* triclinic Li3O9Te2V (P-1): r²SCAN+U average volume per atom 12.5 Å^3/atom
* monoclinic Cl7CrLiMo (C2): DFT-r2SCAN mass density 2.89 g/cm3, E_compound − E_competing phases 8 meV atom⁻¹, atomization energy per atom 3.48 eV per atom
* cubic Mg3Nd (Fm-3m): DFT-r2SCAN incompressibility 41 GPa
* tetragonal BiCdClO2 (I4mm): DFT-HSE06 calculated minimum direct band gap 2.97 eV